Computed values

| Crystal | Symmetry | Case | Method | Volume [Å³ per atom] |
|---|---|---|---|---|
| InAlPSb | P3m1 | - | DFT-PBE | 27.9 |
| monoclinic Cr$_3$Te$_4$ | - | -2% equibiaxial strain in (010) | PET-OMat-S (machine-learned potential) | 24.2 |
| Sn$_2$ZnO$_3$ (tin zinc oxide) | P4/nmm | - | DFT (LDA) | 16.2 |
| CsKSnCl$_6$ (cesium potassium tin chloride) | P4/nmm | - | MACE-MPA-0 (machine-learned potential) | 32.1 |